Calculated properties

hexagonal BaAuO2 (space group P63/mmc) / mBEEF (remark: doubtful: a missing or small moment may come from starting with too little spin, or none) / calculated electronic band gap: 0.00 eV
monoclinic SmMoO4Cl (space group C2/m) / HSE / calculated energy gap between occupied and unoccupied states: 3.229 eV / largest local spin magnetic moment μ_spin: 4.892 μB